Simulation summary

Calculations on beta-Al2TiO5 in Cmcm with r2SCAN+rVV10 yield a net magnetization of 0.00 μB per atom.

With r2SCAN, we obtain for Al10Si2O19 in Pm a net magnetization of 0.00 μB per atom.

Calculations on CuVSbO6 in Pc with r2SCAN+U yield a net magnetization of 0.00 μB per atom.

Calculations on Ta5N6 in P63/mcm with PBEsol yield a net magnetization of 0.00 μB per atom.